DFT results

We ran r²SCAN on As on the O site (As_{O}) (site 1 of 6) in Zn2BiVO6 [No. 2] (site fraction 1/24) and found that its computed gap between filled and empty levels is 0.610 eV.
When the (100) MgTl2SiTe4 surface [No. 121] (4.2 Å thin film) is calculated with HSE, the ionization energy is 5.73 eV.
When the (110) surface of RuCuAl2 [Fm-3m] (4.2 Å film) is calculated with rev-vdW-DF2 (remark: doubtful: it includes the strain energy of another functional's geometry), the surface energy is 1.70 J/m2.
We ran r²SCAN on the (010) niobium diphosphide surface [No. 12] (4.9 Å thin film) and found that its computed band gap is 0.00 eV.